DFT results

- titanium silicide (TiSi₂) [No. 63], B diffusing interstitially, kick-out of Si by B, highest saddle for diffusion within the (010) plane, B coordinated by 3 Si + 3 Ti, host Si relaxed off lattice sites: DFT (r2SCAN) nearest B–Si separation 1.90 Å, nearest B–Ti separation 2.03 Å, distance from B to the nearest ideal Si lattice site (vacant) 1.19 Å, B jump distance 1.49 Å